[r2SCAN] BaSr2Ge3O9 in P-1, (001) surface: ionization energy = 6.01 eV
[r2SCAN] Si5As2 in Cmcm, (010) surface: ionization energy = 5.06 eV
[r2SCAN] chalcopyrite copper gallium sulfide, (110) surface plane: ionization energy = 5.49 eV
[r2SCAN] hexagonal copper aluminum oxide (CuAlO2) in P6_3/mmc, no. 194, (10-10) surface plane: ionization energy = 4.69 eV
[r2SCAN] tetragonal Ba2Sc2O5 in P4/mmm, no. 123, (102) surface plane: ionization energy = 4.60 eV
[r2SCAN] double perovskite strontium aluminum niobate, (311) surface plane: ionization energy = 5.16 eV
[r2SCAN] tetragonal hafnium titanate (HfTiO4) in I4_1md, no. 109, (100) surface plane: ionization energy = 7.67 eV
[r2SCAN] monoclinic Hg2SbAs2P in P2_1, no. 4, (101) surface plane: ionization energy = 4.57 eV
[r2SCAN] CaZrO3 in R-3, (0001) surface: ionization energy = 4.39 eV
[r2SCAN+rVV10] monoclinic InSb3Te6 in P2_1/m, no. 11, (101) surface plane: ionization energy = 4.80 eV
[r2SCAN] La2YGa3Al2O12 in I41/acd, (110) surface: ionization energy = 6.35 eV
[r2SCAN] TiO2 in Pbcn, (010) surface: ionization energy = 7.20 eV; vs measured: TiO2 (phase not stated): ionisation energy 7.3 eV
[r2SCAN] orthorhombic CoFe4Te4 in Pmm2, no. 25, (110) surface plane: ionization energy = 5.07 eV
[r2SCAN] beta-GaAlO3, (100) surface plane: ionization energy = 7.11 eV
[r2SCAN] monoclinic YWN3 in C2/c, no. 15, (110) surface plane: ionization energy = 5.40 eV
[r2SCAN+U] orthorhombic K5CuO2(O2) in P2_12_12_1, no. 19, (100) surface plane: ionization energy = 2.16 eV